{"formula": "Al2GaInLa", "sg": "Cmcm", "xc": "LDA", "ΔE_f [eV atom⁻¹]": -0.40}
{"formula": "GeO6TiZn2", "sg": "R3", "xc": "optB88-vdW", "ΔE_f [eV atom⁻¹]": -2.22}
{"formula": "AuC2Hf4Si", "sg": "P-6m2", "xc": "HSE06", "ΔE_f [eV atom⁻¹]": -0.81}
{"formula": "As2B4GaP2Sb", "sg": "P1", "xc": "LDA", "remark": "doubtful: it includes the strain energy of another functional's geometry", "ΔE_f [eV atom⁻¹]": -0.06}
{"formula": "BeS4Te2Zn5", "sg": "P3m1", "xc": "PBEsol", "ΔE_f [eV atom⁻¹]": -0.64}
{"formula": "ordered Cd0.2Mg0.8S0.2Se0.8", "sg": "I-4m2", "xc": "LDA", "ΔE_f [eV atom⁻¹]": -1.09}
{"formula": "Au2Cu3", "sg": "R-3m", "xc": "LAK", "ΔE_f [eV atom⁻¹]": 0.04}
{"formula": "EuLaPt2Zn2", "sg": "P-3m1", "xc": "MACE-MPA-0 (machine-learned potential)", "ΔE_f [eV atom⁻¹]": -0.85}
{"formula": "IrLiPbZr", "sg": "F-43m", "xc": "PBEsol", "ΔE_f [eV atom⁻¹]": -0.53}
{"formula": "C2Ge2Mn3V", "sg": "P3m1", "xc": "BEEF-vdW", "ΔE_f [eV atom⁻¹]": -0.20}
{"formula": "rubidium hexachloroplumbate(IV)", "sg": "P-3m1", "xc": "HSE06", "ΔE_f [eV atom⁻¹]": -1.38, "observed": "Rb2PbCl6 (Fm-3m): formation enthalpy = -1293 kJ/mol (single crystal, 298 K)"}
{"formula": "ordered La3Al0.5In0.5C", "sg": "Fm-3m", "xc": "LDA", "ΔE_f [eV atom⁻¹]": -0.17}